{"formula": "Zn_Sc defect in the topmost plane of the Sc-terminated (010) surface of ScSi", "case": "axes c < a < b", "xc": "rev-vdW-DF2", "remark": "this method missed its lab check on pure metals", "substitution energy of Zn for Sc relative to bulk Zn and bulk Sc [eV]": 1.97, "segregation energy relative to the equivalent site 4.8 Å below the surface (negative if this site is favored) [eV]": -0.70}
{"formula": "stepped Rh(211) with one Rh atom at a depth of 2.2 Å replaced by H", "case": "H sits at the side of the vacancy, whose formation is included", "xc": "r2SCAN+rVV10 on rescaled rev-vdW-DF2 geometries", "remark": "the same calculation in rev-vdW-DF2 missed its lab check on pure metals; the slab may have a lower magnetic state", "defect formation energy of substitutional H at Rh site, referenced to gaseous ½ H₂ and elemental solid Rh [eV]": 0.84, "segregation energy relative to the equivalent site 4.5 Å below the surface (negative if this site is favored) [eV]": -0.94}
{"formula": "B on Pd's site in amorphous Pd80Si20", "case": "mean over sites", "xc": "r²SCAN", "remark": "not checked against measurements; a learned potential made the glass", "substitution energy relative to bulk B and bulk Pd [eV]": 1.22}
{"formula": "Si/Ti-terminated TiSi(210) with one Ti atom 0.4 Å below the surface replaced by Pt", "case": "axes b < c < a", "xc": "r2SCAN+rVV10 on rescaled rev-vdW-DF2 geometries", "remark": "the same calculation in rev-vdW-DF2 missed its lab check on pure metals", "substitution energy of Pt for Ti relative to bulk Pt and bulk Ti [eV]": 0.02, "segregation energy relative to the equivalent site 5.1 Å below the surface (negative if this site is favored) [eV]": -1.86}
{"formula": "H in place of one Mo atom 4.6 Å below the Mo/Si-terminated tetragonal MoSi2(110) surface", "case": "H sits at the side of the vacancy, whose formation is included", "xc": "rev-vdW-DF2", "remark": "this method missed its lab check on pure metals", "defect formation energy of substitutional H at Mo site, referenced to gaseous ½ H₂ and elemental solid Mo [eV]": 4.13}
{"formula": "Mg substituting for one Si atom at a depth of 2.6 Å in Si/Ti-terminated Ti₅Si₃(0001)", "xc": "r2SCAN+rVV10 on rescaled rev-vdW-DF2 geometries", "remark": "the same calculation in rev-vdW-DF2 missed its lab check on pure metals; the slab may have a lower magnetic state; run without spin, though it may be magnetic", "substitution energy of Mg for Si relative to bulk Mg and bulk Si [eV]": 3.36}
{"formula": "substitutional Pd on the Ti site in amorphous Ti₃₅Al₁₅N₅₀", "case": "mean over sites", "xc": "RPBE on r2SCAN geometries", "remark": "not checked against measurements; a learned potential made the glass", "substitution energy relative to bulk Pd and bulk Ti [eV]": 2.64}
{"formula": "one H atom replacing one Si atom 4.5 Å under the Si-terminated (011) face of IrSi", "case": "axes b < a < c, H sits at the side of the vacancy, whose formation is included", "xc": "RPBE on rescaled rev-vdW-DF2 geometries", "remark": "the same calculation in rev-vdW-DF2 missed its lab check on pure metals; a whole plane shifted sideways, so it may depend on the slab's size", "defect formation energy of substitutional H at Si site, referenced to gaseous ½ H₂ and elemental solid Si [eV]": 2.80}
{"formula": "Zr in place of one Al atom in the top plane of the Al(111) surface", "xc": "rev-vdW-DF2", "remark": "this method missed its lab check on pure metals", "substitution energy of Zr for Al relative to bulk Zr and bulk Al [eV]": -0.84, "segregation energy relative to the equivalent site 4.7 Å below the surface (negative if this site is favored) [eV]": 0.55}
{"formula": "substitutional Y on the W site in amorphous WSi₂", "case": "mean over sites", "xc": "RPBE on r2SCAN geometries", "remark": "not checked against measurements; a learned potential made the glass", "substitution energy relative to bulk Y and bulk W [eV]": 0.27}
{"formula": "one Br atom replacing one Al atom 2.9 Å under the Al-terminated (100) face of NiAl", "xc": "BEEF-vdW on rescaled rev-vdW-DF2 geometries", "remark": "the same calculation in rev-vdW-DF2 missed its lab check on pure metals; the clean slab may be magnetic; run without spin, though it may be magnetic", "formation energy of substitutional Br on the Al site relative to HBr(g) − 1/2 H₂(g) and Al(s) [eV]": 4.32}
{"formula": "rhodium substituting for a single nickel atom 0.7 Å beneath the nickel-terminated (100) surface of delta-Ni₂Si", "case": "axes b < a < c", "xc": "BEEF-vdW on rescaled rev-vdW-DF2 geometries", "remark": "the same calculation in rev-vdW-DF2 missed its lab check on pure metals; the clean slab may be magnetic", "substitution energy ΔE_sub (Rh source: solid Rh, Ni sink: bulk ferromagnetic Ni) [eV]": -0.21}